* amorphous Ga-Zn oxide (Ga:Zn = 2:1), Zn atom (bonded to 4 O; 3.41 Å from the defect) at an O vacancy holding one H (charge +1; as H on metal; the missing O was bonded to 3 Ga; nearest metals Ga at 1.6 Å, Ga at 2.7 Å, Ga at 3.2 Å, Ga at 3.4 Å and Zn at 3.4 Å): LAK on r²SCAN geometries (remark: such values missed their lab check; a learned potential made the glass) ⁶⁷Zn quadrupolar coupling constant C_Q 21.5 MHz
* amorphous Ga-Zn-O with Ga:Zn = 1:5, Zn atom (bonded to 5 O; 3.56 Å from the defect) at interstitial H (charge -1; as H on metal; nearest metals Zn at 1.7 Å, Zn at 1.7 Å, Zn at 2.2 Å, Zn at 2.8 Å and Zn at 3.4 Å): HSE06 on r²SCAN geometries (remark: such values missed their lab check; a learned potential made the glass; usually not the lowest form at this charge) ⁶⁷Zn quadrupolar coupling constant C_Q -27.4 MHz
* amorphous In-Zn-O with In:Zn = 1:2, Zn atom (bonded to 4 O; to 5 O without the defect; 3.92 Å from the defect) at an O vacancy (charge +2; the missing O was bonded to 2 In and 2 Zn; nearest metals Zn at 1.9 Å, In at 1.9 Å, Zn at 2.0 Å, In at 2.5 Å and Zn at 3.0 Å): HSE06 on r²SCAN geometries (remark: such values missed their lab check; a learned potential made the glass) ⁶⁷Zn quadrupolar coupling constant C_Q 27.0 MHz
* amorphous In-Zn-O with In:Zn = 1:3, Zn atom (bonded to 4 O; 3.95 Å from the defect) at interstitial H (charge +1; as a hydroxyl; nearest metals Zn at 2.3 Å, Zn at 2.4 Å, In at 2.6 Å, In at 2.8 Å and In at 2.9 Å): LAK on r²SCAN geometries (remark: such values missed their lab check; a learned potential made the glass) ⁶⁷Zn quadrupolar coupling constant C_Q 16.0 MHz
* amorphous In-Zn-O with In:Zn = 2:1, Zn atom (bonded to 4 O at 1.94 to 2.04 Å), defect-free, quenched sample 4: r²SCAN with semicore states (remark: such values missed their lab check; a learned potential made the glass) ⁶⁷Zn quadrupolar coupling constant C_Q 24.0 MHz
* amorphous Ga-Zn-O with Ga:Zn = 1:1, Zn atom (bonded to 3 O; to 4 O without the defect; 3.84 Å from the defect) at an O vacancy holding two H (charge 0; as two H on metals; the missing O was bonded to 2 Ga and 1 Zn; nearest metals Ga at 1.7 Å, Ga at 2.9 Å, Ga at 3.1 Å, Zn at 3.6 Å and Ga at 3.7 Å): r2SCAN (remark: such values missed their lab check; a learned potential made the glass; includes a lasting rearrangement of the glass) ⁶⁷Zn quadrupolar coupling constant C_Q 46.8 MHz, electric-field-gradient (EFG) asymmetry η 0.38
* amorphous indium gallium zinc oxide with an atomic ratio of In:Ga:Zn = 2:3:1, Zn atom (bonded to 4 O at 1.90 to 1.97 Å), defect-free, quenched sample 3: r²SCAN with semicore states (remark: such values missed their lab check; a learned potential made the glass) ⁶⁷Zn quadrupolar coupling constant C_Q 25.8 MHz
* amorphous In-Zn-O with In:Zn = 1:5, Zn atom (bonded to 4 O; to 3 O without the defect; 3.05 Å from the defect) at an O vacancy holding one H (charge +1; as H on metal; the missing O was bonded to 1 In and 3 Zn; nearest metals Zn at 2.1 Å, Zn at 2.2 Å, Zn at 2.4 Å, In at 2.4 Å and Zn at 3.1 Å): r2SCAN (remark: such values missed their lab check; a learned potential made the glass) ⁶⁷Zn quadrupolar coupling constant C_Q -24.2 MHz, electric-field-gradient (EFG) asymmetry η 0.69